Computed values

[r2SCAN] Al3As3InP (#156), neutral Al-on-In antisite defect, 32-atom cell, from the pure elements: defect formation energy = -0.78 eV
[r2SCAN] AuLiP2 (#9), neutral missing Au atom, 32-atom cell, from the pure elements (remark: doubtful: it includes the strain energy of another functional's geometry): defect formation energy = 1.51 eV
[r2SCAN] B6TaTi2 (#162), neutral H interstitial, 27-atom cell: largest displacement of a host atom = 0.046 Å
[PBEsol] Al2MnV(110) surface (#216), 12.4 Å film: calculated Eg = 0.00 eV